{"compound": "InGaZnO4 (amorphous, low density, 5.53 g/cm³)", "system": "O atom (bonded to 2 In and 1 Zn; 3.34 Å from the defect) at interstitial H (charge -1; as H on metal; nearest metals Zn at 1.7 Å, In at 1.9 Å, Zn at 2.9 Å, In at 2.9 Å and In at 3.4 Å)", "method": "HSE06 on r2SCAN geometries", "remark": "such values missed their lab check; a learned potential made the glass; usually not the lowest form at this charge", "C_Q(¹⁷O) [MHz]": 2.03}